DFT results

CaCs₂Br₂I₂ (I4/mmm) by DFT-LDA (remark: doubtful) → hole mass (harmonic mean over directions) 1.702 m_e
AgLaPbSeTe₂ (Cmcm) by BLYP → hole mass (harmonic mean over directions) 0.584 m_e
ZnSr₂O₃ (Immm) by DFT-LDA → hole mass (harmonic mean over directions) 1.491 m_e, shear modulus (Hill average) 60.64 GPa, Young's modulus (Hill average) 154.9 GPa, Poisson's ratio (Hill average) 0.277, longitudinal speed of sound in a polycrystal 5.916 km/s
La2YTl3Se6 (C2/m) by DFT (PBEsol) → hole mass (harmonic mean over directions) 0.288 m_e, shear modulus (Hill average) 22.18 GPa, Young's modulus (Hill average) 56.48 GPa, highest zone-centre vibration of the computed cell 169.1 cm⁻¹, energy of mixing from LaTlSe2 and YTlSe2 in the R-3m structure 3.954 meV/atom, Poisson's ratio (Hill average) 0.274